Calculations on LuBiWO6 (Cc) with HSE06 yield a ΔEf of -2.3 eV per atom.
With r2SCAN, we obtain for NaZnGa (Cmcm) a density of 4.71 g cm⁻³, an atomisation energy per atom of 1.90 eV per atom and a DOS at the Fermi level of 0.31 per eV per atom.
With PBE, we obtain for monoclinic SrB2O3F2 (P2_1, #4) a ΔEf of -2.9 eV per atom.
With r2SCAN, we obtain for D03 V3Ga a density of 6.62 g cm⁻³, a ΔE vs. competing phases of -66 meV/atom and an atomisation energy per atom of 4.49 eV per atom. When V3Ga (A15 (Cr3Si type), Pm-3n) is measured, the density is 6.6 g/cm³.
Calculations on cubic intermetallic Pr3Pt3Bi4 (I-43d, #220) with r2SCAN (remark: 4f moments left out) yield a magnetic moment of 0.0 μB/atom.
Calculations on Ba3LaAs3 (R3c) with DD-r2SCANH with spin-orbit coupling yield a DD-r²SCANH direct–fundamental gap difference Eg,dir − Eg of 0.00 eV.
Calculations on trigonal rubidium sodium oxide RbNa5O3 (P3m1, #156) with PBE yield a magnetic moment of 0.0 μB/atom.
With r2SCAN, we obtain for KFeTe2 (C2/m) a site magnetic moment (max.) of 3.33 Bohr magnetons, a saturation magnetic polarisation Js of 0.00 T and an energy of the lowest non-ferromagnetic order relative to the ferromagnetic state of -360.1 meV per magnetic atom.
With HSE06, we obtain for rhombohedral bismuth gallium oxide BiGaO3 (R-3, #148) a calculated minimum direct band gap of 4.39 eV.
With r2SCAN, we obtain for trigonal Be4AlC2N (P3m1, #156) a mean atomic volume of 8 A^3/atom.
Calculations on tetragonal zirconium nickel beryllium silicide ZrNi8BeSi4 (I4/mcm, #140) with r2SCAN yield a magnetic moment of 0.0 μB/atom.
With HSE06, we obtain for triclinic NaAgAs2S4 (P1, #1) a calculated minimum direct band gap of 2.40 eV.
With r2SCAN, we obtain for NaSnVO4 (Imma) a calculated band-gap energy of 0.8 eV.
Calculations on monoclinic BiB3O6 (C2, #5) with HSE06 with spin-orbit coupling yield a HSE06 conduction-band-edge Rashba constant of 0.61 eV Å, a fraction of the CBM spin texture along a single axis (HSE06) of 49 %, an overall single-axis fraction of the CBM spin texture (HSE06) of 49 %, a valence-band-edge valley splitting calculated with HSE06 of 0.000 meV and an offset of the smallest direct gap above the band gap from the HSE06 hybrid functional with spin-orbit interaction of 0.39 eV.
With r2SCAN+U, we obtain for SrPb3Mn4O4(BO3)4 (Pm) a density of 5.99 g cm⁻³ and a ΔE vs. competing phases of 3 meV/atom.
Calculations on scheelite-type NaTcO4 (I41/a) with r2SCAN yield a mean atomic volume of 14 A^3/atom.